DFT results

wet-etch step in which H3PO4 in water breaks the Ga-Sb bond of the GaSb cluster model Ga(OH)2(H2O)-SbH2, 3 additional explicit water molecules, 1 M etchant, pathway in which the metal first binds the incoming group; LC-ωPBE-D3(BJ)/SMD//B3LYP-D4 (remark: this method missed its lab check; the change with temperature is unreliable; the metal has fewer neighbors than in many solids, so may react far more easily than its film; the metal may hold too few waters; ωB97M-V's barriers on metals are below measured ones); log10 of the Eyring rate constant per bond (s⁻¹) at 80 °C and 1 M etchant 1.6; log10 of the Eyring rate constant per bond (s⁻¹) at 160 °C and 1 M etchant 3.6
V_O–N complex near the a-Al2O3/bixbyite In2O3(001) interface, 0.0 Å deep in bixbyite-phase In2O3, relative to interface 1; TASK (remark: one site in one model; a metastable level in HSE06; includes a wider rearrangement of the stack; the same calculation in HSE06 missed its lab check); thermodynamic charge transition level ε(+2/+1) above the valence-band maximum of bixbyite In2O3 1.14 eV; thermodynamic charge transition level ε(+1/0) above the valence-band maximum of bixbyite In2O3 0.13 eV
pristine W(100), one impact of a neutral 8 eV He atom, normal incidence, impact parameters 1.63 Å to top-layer W and 1.06 Å to W at depth 1.5 Å, slab at 0 K, depth measured from the topmost host atom, positive inward; r2SCAN molecular dynamics (remark: one trajectory, not a mean); projectile depth at 0.7 fs -3.12 Å; projectile depth at 4 fs -2.47 Å; projectile depth at 7.4 fs -1.82 Å; projectile depth at 10.8 fs -1.17 Å; projectile depth at 14.6 fs -0.53 Å; projectile depth at 19 fs 0.10 Å
isolated neutral Sc–W atom pair, lowest potential curve found, separated-atom asymptote set to zero; scalar-relativistic MP2 (remark: not checked against measurements; lacks spin-orbit coupling, which matters here; less sure, as one determinant describes the pair poorly); interaction potential at an internuclear distance of 1.8 Å -0.849 eV; interaction potential at an internuclear distance of 2 Å -1.810 eV
gas-phase dissociative ionization e⁻ + SnMe2(CF3) → SnMe(CF3)⁺ + CH3 + 2 e⁻; B2GP-PLYP-D3(BJ)//ωB97X-D3(BJ) (remark: not checked against measurements); minimum energy thermochemically required for the reaction at 0 K 10.09 eV
isolated neutral Y–La atom pair, lowest state found, a positive value means La is the positive end of the dipole; scalar-relativistic r2SCAN; net electric dipole at a pair distance of 2.4 Å 1.76 D
amorphous In-Ga-O with In:Ga = 1:1, O atom (bonded to 2 In and 1 Ga; to 3 In and 1 Ga without the defect; 3.92 Å from the defect) at an O vacancy (charge +2; the missing O was bonded to 4 In; nearest metals In at 2.1 Å, In at 2.2 Å, In at 2.5 Å, In at 2.7 Å and Ga at 3.7 Å); LAK on r2SCAN geometries (remark: such values missed their lab check; a learned potential made the glass); ¹⁷O quadrupolar coupling constant C_Q 3.52 MHz
gas-phase reaction Hf(OtBu)4 → Hf(OtBu)3 + OtBu; a collision-limit estimate on r2SCAN-D4//PBE0-D3(BJ) (remark: not checked against measurements); log10 of an upper bound on the high-pressure rate constant in s⁻¹ at 200 °C -32.7; log10 of an upper bound on the high-pressure rate constant in s⁻¹ at 300 °C -23.5; log10 of an upper bound on the high-pressure rate constant in s⁻¹ at 400 °C -17.0